Within r2SCAN+D4, Be2PN3 in Cmc21, #36 (at a pressure of 10 GPa) (remark: without LO-TO splitting) is found to have a highest phonon wavenumber at q = 0 (without LO–TO splitting) of 1074 cm⁻¹. Within r2SCAN, Cs2Sn2Cl5I in Amm2, #38 (+2% biaxial strain parallel to (001), zero out-of-plane strain) (remark: without LO-TO splitting) is found to have a highest phonon wavenumber at q = 0 (without LO–TO splitting) of 266 cm⁻¹.